Computed values

1. S$_{6}$TeTi$_{2}$ (C2/m, no. 12): r2SCAN+rVV10 electrons per atom (filled shells, Ti 3d) 2.6, band centre from the valence band top (filled shells, Ti 3d) -3.26 eV, electrons per atom (filled shells, Te 5s) 1.9, band centre from the valence band top (filled shells, Te 5s) -11.79 eV, electrons per atom (filled shells, Te 5p) 3.0, electrons per atom (filled shells, S 3p) 4.5
2. Au$_{3}$C$_{3}$Mo$_{2}$Ti$_{4}$ (C2/c, no. 15): r²SCAN electrons per atom (filled shells, C 2p) 3.3, band centre from the Fermi level (filled shells, C 2p) -4.36 eV
3. Au7In3 (P-1): r²SCAN electrons per atom (filled shells, Au 5d) 9.7, band centre from the Fermi level (filled shells, Au 5d) -4.59 eV, electrons per atom (filled shells, In 5s) 1.4, band centre from the Fermi level (filled shells, In 5s) -5.78 eV, electrons per atom (filled shells, In 5p) 2.2, band centre from the Fermi level (filled shells, In 5p) -3.92 eV
4. CrO$_{6}$SbZr (P4$_{2}$nm, no. 102): r2SCAN+U electrons per atom (filled shells, Sb 5p) 1.0, band centre from the valence band top (filled shells, Sb 5p) -5.33 eV, electrons per atom (filled shells, O 2p) 5.0, band centre from the valence band top (filled shells, O 2p) -3.03 eV
5. SiZnZr$_{4}$ (P4/mcc, no. 124): r²SCAN electrons per atom (filled shells, Zr 4d) 3.2, band centre from the Fermi level (filled shells, Zr 4d) -1.25 eV, electrons per atom (filled shells, Zn 3d) 9.9, band centre from the Fermi level (filled shells, Zn 3d) -7.11 eV, electrons per atom (filled shells, Si 3p) 3.0, band centre from the Fermi level (filled shells, Si 3p) -2.84 eV
6. Rb3Nd2SmO6 (C2/m): r²SCAN electrons per atom (filled shells, Rb 4p) 5.9, band centre from the valence band top (filled shells, Rb 4p) -9.90 eV, electrons per atom (filled shells, Nd 5d) 1.3, band centre from the valence band top (filled shells, Nd 5d) -1.43 eV, electrons per atom (filled shells, Sm 5d) 1.3, band centre from the valence band top (filled shells, Sm 5d) -1.42 eV
7. F$_{2}$HgI$_{2}$Rb$_{2}$ (I4/mmm, no. 139): r2SCAN+rVV10 electrons per atom (filled shells, F 2p) 5.8, band centre from the valence band top (filled shells, F 2p) -2.38 eV
8. F$_{10}$Hg$_{3}$O$_{4}$STa$_{2}$ (Fdd2, no. 43): r2SCAN+rVV10 electrons per atom (filled shells, Hg 5d) 9.9, band centre from the valence band top (filled shells, Hg 5d) -4.78 eV, electrons per atom (filled shells, Ta 5d) 2.1, band centre from the valence band top (filled shells, Ta 5d) -5.78 eV, electrons per atom (filled shells, S 3p) 1.2, band centre from the valence band top (filled shells, S 3p) -7.56 eV